Calculations on CH3CH(CH2)CH3* on Al/Cu-terminated θ-CuAl2(101) with rev-vdW-DF2 (remark: this method missed its lab check) yield a formation energy relative to CH4(g) and H2(g) of 2.03 eV.